First-principles data

We ran LDA on the (001) surface of HgPb2Br4 in C2/m (21.7 Å film) (remark: doubtful: it includes the strain energy of another functional's geometry) and found that its E_surf is 0.25 J m⁻².
We ran vdW-DF3-opt1 on a neutral antimony self-interstitial (Sb_{i}) in Ba6RhSb2 in P31m (simulation box of 27 atoms) and found that its density of electronic states g(E) within roughly 0.4 eV on either side of the Fermi level is 0.714 states/eV per atom.
We ran r²SCAN on a neutral vacant scandium site (Va_{Sc}) (16-fold site) in ScFe3 in R-3m (Fe-rich case, periodic cell with 36 atoms) (remark: doubtful) and found that its energy of formation is 3.58 eV.
We ran rev-vdW-DF2 on neutral selenium on the sulfur site (Se_{S}) (site 3 of 7) in HfZr3S7Se in P3m1 (36-atom supercell, referenced to the pure elements) and found that its energy of formation is 0.57 eV.
We ran v2-sregTM on a neutral vacant barium site (Va_{Ba}) in Ba2AgGa4Ge3 in P-4m2 (simulation box of 30 atoms) and found that its density of electronic states g(E) within roughly 0.4 eV on either side of the Fermi level is 0.355 states/eV per atom.
We ran mBEEF on CaPtP in P63/mmc (remark: doubtful: it includes the strain energy of another functional's geometry) and found that its enthalpy of formation is -1.19 eV/atom.
When ScZrFeSiGe in Cm is calculated with r²SCAN+rVV10, the calculated energy gap is 0.00 eV.
When neutral gold on the palladium site (Au_{Pd}) in ScPdAuZn in F-43m (32-atom supercell, referenced to the pure elements) is calculated with r²SCAN, the energy of formation is 0.32 eV.
When PtSe in Fm-3m is calculated with r²SCAN, the cell length a is 5.250 Å, the calculated density is 12.58 g cm⁻³, the average nearest-neighbor distance is 2.625 Å and the average distance from Se to its 6 nearest neighbors is 2.625 Å.
When Cu3ZnAl2 in Imma is calculated with GGA-PBEsol, the density of electronic states g(E) within roughly 0.4 eV on either side of the Fermi level is 0.191 states/eV per atom.
We ran LDA on a (100)-oriented Ti3Ga surface in Pmmn (9.2 Å slab) (remark: doubtful: it includes the strain energy of another functional's geometry) and found that its E_surf is 2.10 J m⁻².
When a (100)-oriented LaRhPdGa2 surface in P4/nmm (8.7 Å slab) is calculated with LDA, the work function φ is 4.07 eV.